Relaxed structures from a DFT study of the gas-phase abstraction Ru(EtCp)(dmpd) + F → Ru(cyclo[C(CH2CH2)CHCHCHCH])(dmpd) + HF; dmpd: 2,4-dimethylpentadienyl

They can include metastable forms and fragments. Learned potentials proposed many of the starting structures.

The reactants' complex (14 C, 1 F, 20 H and 1 Ru atoms, doublet), relaxed in ωB97X-D3(BJ):
36
pbc="F F F"
Ru 0.093 -0.339 0.319
C 0.775 1.252 -3.594
H 0.301 0.452 -4.166
H 0.911 2.211 -4.103
C 1.214 1.077 -2.339
C 1.939 2.178 -1.601
H 2.927 1.824 -1.262
H 1.385 2.469 -0.695
H 2.082 3.066 -2.234
C 1.117 -0.2 -1.579
H 2.081 -0.542 -1.183
C 0.094 -1.187 -1.666
C 0.176 -2.216 -0.683
H 1.153 -2.59 -0.364
H -0.656 -2.923 -0.61
C -1.124 -1.073 -2.549
H -1.953 -1.669 -2.141
H -1.451 -0.033 -2.679
H -0.886 -1.477 -3.547
C 0.039 -1.386 3.885
H -0.938 -1.892 3.946
H 0.543 -1.525 4.853
H 0.644 -1.876 3.107
C -0.115 0.101 3.57
H -0.709 0.6 4.357
H 0.875 0.582 3.568
C -0.767 0.377 2.242
C -1.725 -0.442 1.562
H -2.145 -1.377 1.928
C -2.034 0.185 0.312
H -2.746 -0.178 -0.428
C -1.29 1.403 0.231
H -1.297 2.101 -0.606
C -0.525 1.529 1.422
H 0.174 2.331 1.658
F 1.841 -0.816 1.069
